According to r2SCAN, an interstitial N2 molecule in amorphous InGaZnO4 of low density (4.75 g/cm³) (at a site beside a void where it rests at charge 0 as an N2 molecule, with N bonded to no metal, and N bonded to Zn at 2.39 Å, Fermi level at the conduction band minimum, against N2 gas) (remark: a learned potential made the glass; not checked against measurements; without dispersion; one site in one model) has a formation energy of the defect in the 0 charge state of -0.22 eV.
According to r2SCAN+rVV10, polar orthorhombic (Pca21) HfO2 with B on 6.25% of the cation sites and compensating vacancies on 1.56% of the O sites (fully relaxed, single Hf30B2O63 SQS) has a mean B charge state from Bader partitioning, positive for electron loss of 2.42 e, a mean Hf charge state from Bader partitioning, positive for electron loss of 2.73 e and a mean O charge state from Bader partitioning, positive for electron loss of -1.38 e.
According to r2SCAN + T-matrix and Boltzmann transport, the Bi_Si defect in silicon (q = +1, without phonon-carrier scattering) (remark: this method missed its lab check on dopants that give free carriers) has a defect density required to reduce the lattice thermal conductivity by 10% at 300 K of 1.5e+18 cm⁻³ and a defect density required to reduce the lattice thermal conductivity by 50% at 300 K of 4.3e+19 cm⁻³.
At the r2SCAN level, the (As_Si–O_i) defect complex in alpha-quartz silica (charge +1, atom: As with 4 O at 1.67 to 1.73 Å, part of the defect) shows a ground-state q_Bader(As) of 2.79 e.
According to LC-ωPBE-D3(BJ)/SMD//B3LYP-D4, Si–Si bond cleavage by aqueous F⁻ at the (100)-like SiHF-Si edge site of the H-terminated Si10 cage cluster (extra explicit waters: 3, etchant: 1 M, mechanism: associative) (remark: this method missed its lab check; the change with temperature is unreliable; B3LYP-D4 and ωB97M-V disagree, so the saddle may be misplaced) has a log10 of the per-bond transition state theory rate in s⁻¹ at 80 °C in 1 M etchant of -0.4.
At the HSE06 level, the (La_Hf–V_O) defect complex in monoclinic hafnia (at the O site with 3 Hf neighbors (average distance 2.08 Å), spin moment 1 μB in the 0 charge state and 0 μB in the -1 charge state) (remark: such barriers missed their lab check, and real ones can be far lower) shows a classical thermal barrier for electron capture from the 1D configuration-coordinate model, starting charge state 0 of 0.01 eV and a Marcus barrier for electron capture in charge state 0 of 0.01 eV.
According to r2SCAN + T-matrix and Boltzmann transport, the S_O defect in magnesium oxide (N_defect = 1E+20 cm-3, zero defect charge) (remark: this method missed its lab check) has a kL (T = 300 K, boundary scattering length 20 nm) of 16.0 W/m-K, a kL (T = 300 K, boundary scattering length 100 nm) of 25.0 W/m-K and a kL (T = 300 K, boundary scattering length 1000 nm) of 34.1 W/m-K.
At the HSE06 level, fluorine interstitial (F_i) in amorphous In-Zn oxide with In:Zn = 1:5 (mean over sites, EF = E_CBM, vs. ½F2) (remark: a learned potential made the glass; not checked against measurements) shows a formation energy of the defect in the -1 charge state of -3.04 eV.
According to DD-r2SCAN, the Re_Zr defect in monoclinic zirconium dioxide (space group P21/c, No. 14) (most favourable atomic arrangement for each defect charge) (remark: not checked against measurements) has a V_rel (q = 0) of -0.2 Å^3.
According to RPBE on rescaled rev-vdW-DF2 geometries, substitutional Hf at the Ir site 0.3 Å below the Al/Ir-terminated IrAl(110) surface (remark: the same calculation in rev-vdW-DF2 missed its lab check on pure metals) has a substitutional formation energy E_form (Hf supplied by solid hafnium, Ir removed to solid iridium) of 0.31 eV and an energy change on moving the impurity to this site from an equivalent site 4.4 Å below the surface of -1.65 eV.
At the optB88-vdW//rev-vdW-DF2 level, an adlayer of C6H6 on Si-terminated tetragonal WSi2(112) (1.66 nm² cell) (remark: not checked against measurements; at best metastable in rev-vdW-DF2; a forced packing, past saturation) shows a ΔE_ads per adsorbate (mean, 4.8 nm^-2, negative = exothermic) of 0.86 eV.
According to r2SCAN, bcc vanadium (remark: not checked against measurements) has a square of the Drude plasma energy, (ħω_p)² of 67.4 eV².
At the dielectric-dependent range-separated hybrid r2SCAN level, a single S atom adsorbed on the Se side of free-standing 2H Janus WSSe monolayer shows a stable defect charge q (EF = midgap) of 0.00 e, a largest stable q (signed) of 0.00 e and a lowest stable charge state of -1 e.
At the rev-vdW-DF2//r2SCAN+rVV10 level, the reaction O-H* + MoO2Cl2 → O-MoO2Cl* + HCl at a full inhibitor layer of acetic acid (bound by AcOH + OH* → C2H3O2* + H2O; 4.1 per nm²), less one molecule per cell, on a-TiO2 with a surface OH coverage of 4.1 per nm² (lateral cell area: 1.46 nm²) (remark: not checked against measurements; one patch of a glass that a learned potential made) shows an energy of the transition state with respect to the separated reactants of -0.15 eV, an ETS − EIS, with the adsorbed state as initial state (IS) of 0.62 eV, a transition-state destabilization by the inhibitor (positive if raised), inhibited minus uninhibited surface at their respective best sites of 0.47 eV, an energy change of reaction from isolated reactants to adsorbed products of -0.62 eV and an overall reaction energy, separated reactants to separated products of -0.36 eV.
At the ωB97M-V/SMD//B3LYP-D4 with no outer waters level, the aqueous conversion of [Sb(C2H4NO2)(OH)2(H2O)] (roughly square pyramidal, singlet, ligand bound by 1 amine N and 1 carboxyl O) to [Sb(C2H5NO2)(OH)3] (seesaw, singlet, ligand bound by 1 carboxyl O, protonated at amine N) (balanced by liquid water; ligand, in any protonation state: glycinate) (remark: not checked against measurements) shows a Gibbs energy change under standard-state conditions at 25 °C of -5.7 kJ/mol.
According to r2SCAN + one-dimensional multiphonon theory with HSE06 coupling, the Pt_Si defect in beta-silicon nitride (net magnetization 1 μB (q = -3), 0 μB (q = -4)) (remark: an unsure charge correction; the repulsion is overstated; depends on where the coupling is taken; such values missed their lab check badly, and real capture can be far faster) has a direct non-radiative multiphonon capture cross-section for electrons at 300 K, defect initially in charge state -3 of 8.6e-23 cm².
At the harmonic transition-state theory on optB88-vdW//rev-vdW-DF2 level, the reaction CH3N(C)CH2* + O* → CH3N(C)CH* + OH* on the W(110) surface (remark: the same calculation in rev-vdW-DF2 missed its lab check on barriers) shows a log10 of the site-normalized forward rate constant in s⁻¹ at unit coverages, 200 °C of -2.9, a log10 of the site-normalized forward rate constant in s⁻¹ at unit coverages, 300 °C of -0.1, a log10 of the site-normalized forward rate constant in s⁻¹ at unit coverages, 400 °C of 1.9 and a log10 of the reverse rate coefficient in s⁻¹ per surface site at 300 °C, for unit coverages of the reacting species of 7.5.
According to LAK on r2SCAN geometries, a Zn atom (bonded to 4 O at 1.92 to 2.02 Å) in amorphous InGaZnO_x (In/Ga/Zn molar ratio 2/1/2) (melt-quench model no. 1, without defects) (remark: such values missed their lab check; a learned potential made the glass) has a ⁶⁷Zn quadrupolar coupling constant C_Q of 22.3 MHz.
According to ωB97M(2)//PBE0-D3(BJ), the gas-phase reaction Sb(OEt)3 → SbH(OEt)2 + MeCHO (remark: not checked against measurements) has a ΔH^‡(298 K), single step of 184.2 kJ/mol.
According to B3LYP-D4/C-PCM, the first transition state in the aqueous cleavage of the Si-O bond of Si(OH)2F-OSi(OH)3 (a cluster model of SiO2) by H2PO4⁻ (3 further explicit waters, etchant at 1 mol/L, associative path; at this point: Si-O forms) has a Si–O(leaving group) distance of 1.629 Å, an abs(ν_imag) of 156 cm-1, a forming Si–O bond distance of 2.288 Å and an angle of the bond being formed to the leaving-group bond of 83 °.
According to scalar-relativistic CCSD(T), a two-atom system of uncharged C and Bi in free space (energies in the center-of-mass system, classical scattering by the repulsive branch of the lowest state identified) (remark: not checked against measurements) has a transport cross-section σtr at E = 100 eV of 3.14 Å², a transport cross-section σtr at E = 300 eV of 1.83 Å², a transport cross-section σtr at E = 1000 eV of 0.902 Å² and a transport cross-section σtr at E = 3000 eV of 0.415 Å².
According to PBE0-D3(BJ)//ωB97X-D3(BJ), the gas-phase dissociation ZnEt2(OMe2) → ZnEt2 + Me2O (remark: not checked against measurements) has a BDE at 0 K of 0.25 eV.
According to PBEsol at r2SCAN's lattice, the (F_O–V_O) defect complex in disilicon dinitride oxide (space group Cmc21, No. 36) (q = +1, point group C1, approximately Cs) has an average distance between the defect F atom and 2 neighboring Si atoms of 1.793 Å.
At the a mean-field microkinetic model on RPBE//rev-vdW-DF2 (worse than guessing on published processes) level, thermal ALD of NiSi2 on Si-terminated NiSi2(111) from NiCp(NO), then SiH4 (doses: 10 Pa for 2 s then 100 Pa for 10 s, with 5 s purges) (remark: this model missed its lab check; growth from the precursor alone may be false; the model has no sink for the precursor's carbon, so any that stays limits growth; saturation is unsure, as dense layers rebuild the surface; no growth of NiSi2; that may be false, as this functional puts deposition too far uphill) shows a net growth per cycle (GPC) of Ni at 100 °C of 0.00 atoms/nm² and a net growth per cycle (GPC) of Si at 100 °C of 0.00 atoms/nm².
At the LAK on r2SCAN geometries level, an O atom (bonded to 4 In; 2.92 Å from the defect) at an O vacancy holding one H (charge +1; as H on metal; the missing O was bonded to 3 In; nearest metals In at 1.9 Å, In at 2.0 Å, In at 2.9 Å, In at 3.6 Å and In at 3.7 Å) in In2O3 in the amorphous phase (remark: such values missed their lab check; a learned potential made the glass) shows a ¹⁷O NMR quadrupolar coupling parameter C_Q of -2.83 MHz.
At the transition-state theory on r2SCAN+rVV10 level, one Co adatom on a bare (010)-oriented NiSi surface (Pnma cell with its shortest axis along b) (remark: this method missed its lab check on barriers; functionals disagree on its spin; the thin slab distorts; the surface is metastable, as it has a lower form; the prefactor is assumed, and may be tenfold off) shows a Γ_hop per path in the second easiest direction at 25 °C of 2.7e-21 s⁻¹, a Γ_hop per path in the second easiest direction at 100 °C of 1.5e-14 s⁻¹, a Γ_hop per path in the second easiest direction at 250 °C of 6.8e-07 s⁻¹ and a Γ_hop per path in the second easiest direction at 400 °C of 0.012 s⁻¹.
According to rev-vdW-DF2, the reaction CH3NCCH* + O* → CH2NCCH* + OH* on the Ru(10-11) surface (remark: not checked against measurements) has a ΔE of reaction with adsorbates at infinite separation of 0.59 eV.
According to ωB97M-V//ωB97X-D3(BJ), [SbCl3(NH3)]⁻ (loose complex) → Cl⁻ + SbCl2(NH3) in the gas phase (remark: not checked against measurements) has a dissociation energy at 0 K of 1.53 eV.
According to ωB97M-V/SMD//B3LYP-D4, Si-O bond breaking by H2O in the water-solvated Si(OSiH3)2F-OSiH3 cluster model of SiO2 (associative mechanism, in pure water, 3 extra water molecules treated explicitly) (remark: this method missed its lab check) has a TS4 Gibbs energy ΔG referenced to the separate reactants at 25 °C (Si–O bond rupture) of 52.1 kJ/mol and a relative Gibbs energy of the post-reaction complex (25 °C, separated reactants as zero) of 29.3 kJ/mol.
According to r2SCAN-D4//ωB97X-D3(BJ), the reactant complex of the gas-phase reaction Al(CH3CH(CH3)O)(CH3)2 + HOSiH2OSiH2OH → Al(OSiH2OSiH2OH)(CH3CH(CH3)O)(CH3) + CH4 (singlet; second reactant: a molecular model of a pair of neighbouring silanols; surface modeled: silica) (remark: not checked against measurements) has a H − H(separated reactants) at 298 K of -122.9 kJ/mol.
According to r2SCAN+rVV10, adsorbed Se atom (Se_ad) on free-standing monolayer 1T-HfSe2 (remark: depends on the cell's size; not checked against measurements) has a binding energy of the free neutral atom to the sheet (positive if bound) of 1.66 eV.
According to transition-state theory on RPBE//r2SCAN+rVV10, the ligand transfer F* + HCl → Cl* + HF, which hands Cl to a top Al atom (originally bonded to 3 O and 3 F) on fluorinated α-Al2O3(0001), with 15.3 F per nm² (1.37 nm² cell) (remark: r2SCAN+rVV10 missed its lab check on barriers; a lower path may exist) has a log10 r (r in s⁻¹ per free site) from the gas phase at 1 Torr, 150 °C of -43.2, a log10 r (r in s⁻¹ per free site) from the gas phase at 1 Torr, 250 °C of -34.4 and a log10 r (r in s⁻¹ per free site) from the gas phase at 1 Torr, 350 °C of -28.5.